First-principles data

When the 42 In atoms in amorphous In-Ga-Zn oxide (In:Ga:Zn = 3:1:1) (defect-free, quenched sample 7) is calculated with LAK on r²SCAN geometries (remark: such values missed their lab check, which had only other elements; a learned potential made the glass), the mean absolute ¹¹⁵In quadrupolar coupling constant C_Q over all sites is 212 MHz, the ¹¹⁵In QCC C_Q (mean magnitude over the 16 atoms with an oxygen coordination number of 5) is 250 MHz and the ¹¹⁵In QCC C_Q (mean magnitude over the 24 atoms with an oxygen coordination number of 6) is 186 MHz.

We ran LAK on r²SCAN geometries on the 48 In atoms in amorphous indium-zinc oxide (2:1 In:Zn) (defect-free, quenched sample 7) (remark: such values missed their lab check, which had only other elements; a learned potential made the glass) and found that its mean absolute ¹¹⁵In quadrupolar coupling constant C_Q over all sites is 190 MHz, its ¹¹⁵In QCC C_Q (mean magnitude over the 4 atoms with an oxygen coordination number of 4) is 220 MHz, its ¹¹⁵In QCC C_Q (mean magnitude over the 21 atoms with an oxygen coordination number of 5) is 182 MHz and its ¹¹⁵In QCC C_Q (mean magnitude over the 23 atoms with an oxygen coordination number of 6) is 192 MHz.